First-principles data

Formula & Space group & Functional & Result \\
\hline
Mn3NiCl8 & C222 & r²SCAN+U shifted to the HSE06 gap & refractive index at 589 nm (along a) 1.83; refractive index at 589 nm (along b) 1.84; refractive index at 589 nm (along c) 1.86 \\
MoCoSr2O6 & P-1 & r²SCAN+U shifted to the HSE06 gap & refractive index at 589 nm (at 35° from b) 2.48; refractive index at 589 nm (at 7° from c) 2.49; refractive index at 589 nm (at 53° from a) 2.50 \\
C12H22F3OP & Cc & r²SCAN+rVV10 shifted to the HSE06 gap & refractive index at 589 nm (along b) 1.59; refractive index at 589 nm (at 11° from a) 1.60; refractive index at 589 nm (at 22° from c) 1.68 \\
CrNa3H6 & R-3 & r²SCAN shifted to the HSE06 gap & refractive index at 589 nm (across c) 1.75; refractive index at 589 nm (along c) 1.76 \\